| formula | case | functional | remark | result |
|---|---|---|---|---|
| MoHO2F* + H* → MoO2F* + H2* step on the (110) surface of Mo | - | harmonic transition-state theory on optB88-vdW//rev-vdW-DF2 | the same calculation in rev-vdW-DF2 missed its lab check on barriers; only an estimate, as no saddle converged | 200 °C forward rate constant per site at unit coverages, log10(k/s⁻¹) -3.1; 300 °C forward rate constant per site at unit coverages, log10(k/s⁻¹) -0.1; 400 °C forward rate constant per site at unit coverages, log10(k/s⁻¹) 2.0; log10 k_b (s⁻¹ per site, unit coverages) at 300 °C 5.8 |
| reaction NH3* → NH2* + H* on Ru(0001) precovered with 1.3 dmbd per nm² | 1.59 nm² cell, dmbd: 2,3-dimethylbutadiene | harmonic transition-state theory on r²SCAN+rVV10//rev-vdW-DF2 | the same calculation in rev-vdW-DF2 missed its lab check on clean surfaces' barriers | lg(k_fwd/s⁻¹) at 200 °C 2.1; lg(k_fwd/s⁻¹) at 300 °C 4.0; lg(k_fwd/s⁻¹) at 400 °C 5.3; log10 k_b (s⁻¹ per site, unit coverages) at 300 °C 1.5 |
| decomposition of surface-bound NH3 to surface-bound NH2 and H on Rh(111) with 6.0 coadsorbed NH per nm² | 1.01 nm² cell | harmonic transition-state theory on r²SCAN+rVV10//rev-vdW-DF2 | the same calculation in rev-vdW-DF2 missed its lab check on clean surfaces' barriers; the slab's lower magnetic state isn't used | lg(k_fwd/s⁻¹) at 200 °C 1.2; lg(k_fwd/s⁻¹) at 300 °C 3.2; lg(k_fwd/s⁻¹) at 400 °C 4.7; log10 k_b (s⁻¹ per site, unit coverages) at 300 °C 4.5; log10(reaction probability per collision from the gas) at 300 °C, site blocking by the layer ignored -5.6 |